Calculated properties

When the B_In defect in bixbyite In₂O₃ (C2-symmetric In site, charge +3, 1 unpaired electron, B relaxed off the site, no free-carrier scattering, 1e20 defects/cm³) is calculated with PBEsol (partly with r²SCAN force constants) + T-matrix and Boltzmann transport (remark: the same calculation in r2SCAN missed its lab check on dopants that give free carriers; leaves out scattering by the defect's spin or reorientation; rough, as an atom is too loosely held to be harmonic), the mean phonon-defect scattering rate τ⁻¹ at 0.5 THz from the mass perturbation V_M alone is 0.014 ns⁻¹, the mean phonon-defect scattering rate τ⁻¹ at 1 THz from the mass perturbation V_M alone is 0.20 ns⁻¹, the mean phonon-defect scattering rate τ⁻¹ at 1.5 THz from the mass perturbation V_M alone is 0.92 ns⁻¹, the mean phonon-defect scattering rate τ⁻¹ at 2 THz from the mass perturbation V_M alone is 2.7 ns⁻¹, the mean phonon-defect scattering rate τ⁻¹ at 3 THz from the mass perturbation V_M alone is 11 ns⁻¹ and the mean phonon-defect scattering rate τ⁻¹ at 4 THz from the mass perturbation V_M alone is 34 ns⁻¹.
When the Hf_Si defect in beta-Si₃N₄ (charge -2, no free-carrier scattering, 1e20 defects/cm³) is calculated with r²SCAN + T-matrix and Boltzmann transport (remark: this method missed its lab check on dopants that give free carriers; this method makes the pure crystal's conductivity far too high), the mean phonon-defect scattering rate τ⁻¹ at 2 THz from the mass perturbation V_M alone is 6.0 ns⁻¹, the mean phonon-defect scattering rate τ⁻¹ at 3 THz from the mass perturbation V_M alone is 79 ns⁻¹, the mean phonon-defect scattering rate τ⁻¹ at 4 THz from the mass perturbation V_M alone is 350 ns⁻¹, the mean phonon-defect scattering rate τ⁻¹ at 6 THz from the mass perturbation V_M alone is 150 ns⁻¹, the mean phonon-defect scattering rate τ⁻¹ at 8 THz from the mass perturbation V_M alone is 84 ns⁻¹ and the mean phonon-defect scattering rate τ⁻¹ at 12 THz from the mass perturbation V_M alone is 71 ns⁻¹.
We ran PBEsol (partly with r²SCAN force constants) + T-matrix and Boltzmann transport on the Mn_Si defect in Si (charge +1, 2 unpaired electrons, no free-carrier scattering, 1e20 defects/cm³) (remark: the same calculation in r2SCAN missed its lab check on dopants that give free carriers; leaves out scattering by the defect's spin or reorientation; from a small supercell, whose images affect the defect strongly; sensitive to a small gap between the defect's levels) and found that its mean phonon-defect scattering rate τ⁻¹ at 1 THz from the mass perturbation V_M alone is 0.032 ns⁻¹, its mean phonon-defect scattering rate τ⁻¹ at 1.5 THz from the mass perturbation V_M alone is 0.19 ns⁻¹, its mean phonon-defect scattering rate τ⁻¹ at 2 THz from the mass perturbation V_M alone is 0.79 ns⁻¹, its mean phonon-defect scattering rate τ⁻¹ at 3 THz from the mass perturbation V_M alone is 18 ns⁻¹, its mean phonon-defect scattering rate τ⁻¹ at 4 THz from the mass perturbation V_M alone is 34 ns⁻¹ and its mean phonon-defect scattering rate τ⁻¹ at 6 THz from the mass perturbation V_M alone is 20 ns⁻¹.
We ran HSE06 (partly with r²SCAN force constants) + T-matrix and Boltzmann transport on Mg on Ga's site in ZnInGaO4 (R3m) (ordered model, charge -1, no free-carrier scattering, 1e20 defects/cm³) (remark: the same calculation in r2SCAN missed its lab check on dopants that give free carriers; the real, disordered material conducts heat much less well) and found that its mean phonon-defect scattering rate τ⁻¹ at 1.5 THz from the mass perturbation V_M alone is 0.20 ns⁻¹ and its mean phonon-defect scattering rate τ⁻¹ at 4 THz from the mass perturbation V_M alone is 2.7 ns⁻¹.